Simulation summary

We ran r2SCAN+rVV10 on a rutile TiO₂/SnO₂ (110) superlattice (2 and 1 cation planes in turn, stress-free) (remark: not checked against measurements; the rutile cell can't hold a distortion that may lower it) and found that its total energy referenced to 0.667 rutile-phase TiO₂ plus 0.333 rutile-phase SnO₂ is 87.3 meV per formula unit.